Calculated properties

Ba2MgSeO6 (Fm-3m) was studied in LDA, where its ΔE<sub>f</sub> equals -2.43 eV per atom.
Y<sub>3</sub>Si<sub>2</sub>C<sub>2</sub> (I4/mmm, no. 139) (using the U<sub>3</sub>Si<sub>2</sub>C<sub>2</sub> cell parameters) was studied in r²SCAN, where its lowest optical phonon frequency at Γ (imaginary shown as negative) equals 96.76 cm-1.
Within PBEsol, SmAgGe (Cmc21) is found to have a D<sub>calc</sub> of 8.344 g/cm3, an average nearest-neighbour interatomic distance of 2.776 Å, an a-axis length of 4.489 Å, a lattice parameter b of 7.797 Å, a length of lattice vector c of 7.525 Å and a mean distance between the silver site and the 3 closest atoms of 2.617 Å.
SnTe<sub>2</sub> (tin ditelluride) (P6<sub>3</sub>mc, no. 186) (under uniaxial strain of -3% in the [0001] direction) was studied in HSE06+D3(BJ), where its calculated band-gap energy equals 0.00 eV.
HfV<sub>2</sub>N<sub>2</sub> (Immm, no. 71) was studied in PET-OMAD-S (machine-learned potential) (remark: without LO-TO splitting), where its highest Γ-point phonon frequency equals 665 cm-1.
Rb2KRuF6 (Fm-3m) was studied in TPSS (remark: doubtful: it includes the strain energy of another functional's geometry), where its ΔE<sub>f</sub> equals -2.35 eV per atom.
WCr<sub>2</sub>PtC (P4/mmm, no. 123) ((001) biaxial strain, ε = +0.5%) was studied in r2SCAN+rVV10, where its net magnetic moment μ equals 0.00 μ_B/atom.
C<sub>14</sub>H<sub>10</sub>P<sub>2</sub> (P2<sub>1</sub>/c, no. 14) was studied in r2SCAN+D3(BJ), where its mean radius of the first coordination shell around the phosphorus site equals 1.411 Å.
C4H9PO4S (Pc) (+3% uniaxial strain along [001]) was studied in r2SCAN+D3(BJ), where its longest S bond length in the first coordination shell equals 1.804 Å and its mean transverse normal strain equals -1.091 %.
Within PET-MAD-S 1.6 (machine-learned potential), WTa2 (P-1) is found to have a volume of 17.2 Å^3/atom.
CsScTe<sub>2</sub> (Ama2, no. 40) was studied in HSE06, where its calculated minimum direct band gap equals 2.474 eV.
Within PBEsol+D3(BJ), RbCl3 (R-3m) is found to have a lowest optical phonon frequency at Γ (imaginary shown as negative) of 56.59 cm-1.
LaYMn<sub>4</sub>Si<sub>4</sub> (Cmmm, no. 65) was studied in PBEsol+DMFT, where its largest paramagnetic-state d-shell local moment at long times equals 2.215 μB and its maximum instantaneous local moment of a d shell equals 2.793 μB.
Within PET-MAD-S 1.6 (machine-learned potential), Mg<sub>2</sub>Ga<sub>2</sub>Sn<sub>3</sub> (P-1, no. 2) (remark: doubtful) is found to have a ΔE<sub>f</sub> of 0.04 eV per atom.
Within optB88-vdW, PbHg<sub>4</sub>SeTe<sub>4</sub> (Imm2, no. 44) is found to have a m<sub>e</sub>* of 0.34 mₑ.
CoPt2Cu (P4/mmm) was studied in HSE06, where its calculated band-gap energy equals 0.00 eV.
MnRh<sub>2</sub>Se<sub>4</sub> (C2/m, no. 12) was studied in SevenNet-l3i5 (machine-learned potential), where its Voigt–Reuss–Hill shear modulus equals 17.61 GPa, its aggregate Young's modulus Y (VRH) equals 45.62 GPa, its Poisson's ratio (Voigt–Reuss–Hill average) equals 0.295, its v<sub>L</sub> (polycrystal) equals 3.017 km s⁻¹, its S-wave velocity of the polycrystalline material equals 1.626 km s⁻¹ and its Debye temperature from elastic wave velocities equals 197.3 K.
In<sub>2</sub>B<sub>4</sub>AsPSb<sub>4</sub> (Cm, no. 8) was studied in r²SCAN, where its calculated band-gap energy equals 0.00 eV.
Within PBEsol, Y3AlO6 (R3) (at 9 GPa) is found to have an a-axis length of 5.465 Å, a length of lattice vector c of 13.65 Å, a D<sub>calc</sub> of 5.496 g/cm3, an average nearest-neighbour interatomic distance of 1.991 Å, a shortest Al–neighbor distance in the first coordination shell of 1.898 Å and a longest Al bond length in the first coordination shell of 1.933 Å.
Na2Li2MgZnTe4 (Cm) was studied in r2SCAN+rVV10, where its m<sub>e</sub>* equals 0.20 mₑ.
Within r²SCAN, BaZrF<sub>6</sub> (barium hexafluorozirconate) (Fm-3m, no. 225) ((110) biaxial strain, ε = -2.25%) is found to have a strong-absorption onset (α = 10 μm⁻¹) of 8.115 eV, a reflectance at 589 nm of 2.651 %, a refractive index n (λ = 589 nm) of 1.389, an optical extinction coefficient at a wavelength of 589 nm of 0.000, a refractive index n (λ = 193 nm) of 1.528 and an optical extinction coefficient at a wavelength of 193 nm of 0.000.
Within optPBE-vdW, BaSr3Cd4Bi4S2 (Amm2) is found to have a calculated band-gap energy of 0.00 eV.
SrAl<sub>2</sub>ZrO<sub>6</sub> (R32, no. 155) (using the BaAl<sub>2</sub>ZrO<sub>6</sub> cell parameters) was studied in GW (G0W0 from r2SCAN), where its calculated minimum direct band gap equals 5.335 eV.
CrNi2Te4 (C2/m) was studied in MACE-MPA-0 (machine-learned potential), where its lowest optical phonon frequency at Γ (imaginary shown as negative) equals 58.82 cm-1.
Within MACE-MPA-0 (machine-learned potential), RhNi<sub>2</sub>Cu<sub>5</sub> (C2/m, no. 12) (remark: without LO-TO splitting) is found to have a highest Γ-point phonon frequency of 240 cm-1.
In<sub>2</sub>Ga<sub>3</sub>P<sub>4</sub>Sb (Cm, no. 8) (under uniaxial strain of -1.2% in the [010] direction) was studied in PET-OMat-S (machine-learned potential), where its ΔE vs. the undeformed cell equals 1.056 meV per atom and its σ (uniaxial, tension positive) equals -1.139 GPa.
Within sX-LDA, HRhS<sub>2</sub> (Pmn2<sub>1</sub>, no. 31) ((010) biaxial strain, ε = -0.8%) is found to have a calculated minimum direct band gap of 1.557 eV.
La<sub>4</sub>Co<sub>2</sub>ZnCd<sub>2</sub> (Pm, no. 6) ((001) biaxial strain, ε = +3%) was studied in r²SCAN, where its longest Cd bond length in the first coordination shell equals 3.556 Å and its strain component in the direction normal to (001) equals -3.160 %.
RbTiSe<sub>2</sub> (C2/c, no. 15) was studied in vdW-DF-C09, where its net magnetic moment μ equals 0.25 μ_B/atom.
Within SevenNet-l3i5 (machine-learned potential), CsRbOsO<sub>4</sub> (I-4, no. 82) (I-4 configuration, 78% heteroatomic pairs) is found to have a ΔE<sub>f</sub> of -1.35 eV per atom.
SnC (tin carbide) (P6<sub>3</sub>mc, no. 186) (under uniaxial strain of +0.8% in the [11-20] direction) was studied in optB88-vdW, where its volume equals 16.9 Å^3/atom.
SrPb<sub>2</sub>Hf<sub>3</sub>O<sub>9</sub> (Cmmm, no. 65) was studied in BEEF-vdW, where its volume equals 14.4 Å^3/atom.